crystal & case & method & remark & Hf 4f7/2 core-level binding energy (CLBE, from the surface's pre-adsorption vacuum level, aligned to one measured peak) [eV] \\
\hline
hydroxylated (-111) face of monoclinic-phase HfO2 bearing 2.3 terminal and 2.3 bridging OH groups per square nanometer & surface Hf atom (bonded to 6 O, and to Cl of the adsorbate; 1.7 Å below the adsorbate-free surface's top heavy atom) beside reacted SiH3Cl (split into SiH3 (on Hf and O) and Cl (on Hf)), at a coverage of 0.76/nm² & HSE06 ΔSCF on r2SCAN+rVV10 geometries & its lab check passed, but had no case like this; its calibration, in a metal, may not carry over; other products may be lower; less sure for a transition metal in a compound & 21.41 \\